At the HSE06 on r2SCAN geometries level, a recoiling Ga atom in GaN (gallium(III) nitride) in No. 186 (wurtzite, PKA bonded to 4 N, 192-atom supercell at 0 K, recoil direction [-0.73 1 -0.27 -0.28], 43° from the direction to a bonded neighbor, impact parameter 1.0 Å with the N atom 3.6 Å ahead, single trajectory at a PKA energy of 61.6 eV) (remark: not checked against measurements) shows a trajectory maximum of E_pot − E_pot(perfect crystal) of 47.71 eV.